Simulation summary

We ran r2SCAN molecular dynamics on the recoil ejection of TiCl from the surface of (100) surface of TiN, initially bare, where 2.8 N per nm² are each replaced by 3 Cl (single trajectory, E_recoil = 10.74 eV, TiCl with its bridging ligands kicked collectively along the outward normal, 1 Ti–N + 3 Ti–Cl + 1 Cl–Ti bonds to the surface, Ti depth 0.48 Å below the top atom, cell area 0.71 nm², 0 K) and found that its surface-normal KE of TiCl at 89.75 fs is 3.37 eV, its surface-normal KE of TiCl at 110.06 fs is 2.35 eV, its surface-normal KE of TiCl at 132.97 fs is 1.66 eV and its surface-normal KE of TiCl at 159.8 fs is 1.29 eV.